DFT results

Task: estimate the rVV10 result for CuMoO4 (copper molybdate) [C2/c].
Answer: D(E) averaged from about 0.4 eV below to about 0.4 eV above EF 0.379 states/eV per atom, spin polarization near EF -32.88 % and maximum site-projected spin moment 0.556 Bohr magnetons

Q: What does r2SCAN meta-GGA give for Lu5HfN6 (lutetium hafnium nitride) [C2/m]?
A: The D(E) averaged from about 0.4 eV below to about 0.4 eV above EF is 0.111 states/eV per atom.

Task: estimate the HLE17 result for VWS2Se2 [P-3m1].
Answer: D(E) averaged from about 0.4 eV below to about 0.4 eV above EF 0.156 states/eV per atom, spin polarization near EF 60.51 % and maximum site-projected spin moment 1.525 Bohr magnetons

Q: What does r2SCAN meta-GGA give for CdCr2VO6 (cadmium chromium vanadium oxide) [R3] (R3 configuration, 75% heteroatomic pairs) (remark: doubtful: the run may have ended in a false, metastable or unconverged electronic or spin state)?
A: The D(E) averaged from about 0.4 eV below to about 0.4 eV above EF is 0.298 states/eV per atom and the E_rel (reference: R3 ordering, 100% unlike pairs) is 9.644 meV atom⁻¹.

Q: What does HISS give for Pt4AuNi5 intermetallic [P4/mmm] (spin-unpolarized)?
A: The D(E) averaged from about 0.4 eV below to about 0.4 eV above EF is 0.981 states/eV per atom.

Task: estimate the optB88-vdW result for NbPdSi (niobium palladium silicide) [Pnma] (+1.2% (010) biaxial strain).
Answer: D(E) averaged from about 0.4 eV below to about 0.4 eV above EF 0.567 states/eV per atom

Task: estimate the DFT-LDA result for VTa5C6 [C2/m] (on the lattice of VZr5C6).
Answer: D(E) averaged from about 0.4 eV below to about 0.4 eV above EF 0.461 states/eV per atom

Q: What does DFT (PBEsol) give for Au8Zn2Al intermetallic [C2/m] (-3% (100) biaxial strain)?
A: The D(E) averaged from about 0.4 eV below to about 0.4 eV above EF is 0.277 states/eV per atom, the E(ε) − E(0) is 9.739 meV atom⁻¹ and the mean in-plane stress σ∥ (positive = tensile) is -3.255 GPa.

Q: What does r2SCAN meta-GGA give for Ta4CoCu3Al4 intermetallic [Amm2] (at 20 GPa)?
A: The D(E) averaged from about 0.4 eV below to about 0.4 eV above EF is 0.635 states/eV per atom.

Task: estimate the r2SCAN meta-GGA result for Y6AgIn5 intermetallic [Cmmm] ([001] axis strained uniaxially by +0.8%).
Answer: D(E) averaged from about 0.4 eV below to about 0.4 eV above EF 0.573 states/eV per atom

Q: What does r2SCAN meta-GGA give for LiCa5Zn5Sn intermetallic [Imm2]?
A: The D(E) averaged from about 0.4 eV below to about 0.4 eV above EF is 0.505 states/eV per atom.

Q: What does SCAN+rVV10 give for Y6As5S [C2/m] ((001) in-plane biaxial strain of +3%, no out-of-plane cell relaxation)?
A: The D(E) averaged from about 0.4 eV below to about 0.4 eV above EF is 0.175 states/eV per atom.

Q: What does BEEF-vdW give for MgNiGaO4 (magnesium nickel gallium oxide) [Imma] (+1% (100) biaxial strain)?
A: The D(E) averaged from about 0.4 eV below to about 0.4 eV above EF is 0.199 states/eV per atom, the spin polarization near EF is 81.11 % and the maximum site-projected spin moment is 0.772 Bohr magnetons.

Task: estimate the HSE06+D3(BJ) result for C10H6Cl2AuI4N2 [P-1].
Answer: D(E) averaged from about 0.4 eV below to about 0.4 eV above EF 0.112 states/eV per atom

Task: estimate the r2SCAN meta-GGA result for Ba2Cu2BiAs (barium copper bismuth arsenide) [P-6m2] (at 1 GPa).
Answer: D(E) averaged from about 0.4 eV below to about 0.4 eV above EF 0.171 states/eV per atom

Task: estimate the WC result for Pd2CuSn intermetallic [Pmma].
Answer: D(E) averaged from about 0.4 eV below to about 0.4 eV above EF 0.454 states/eV per atom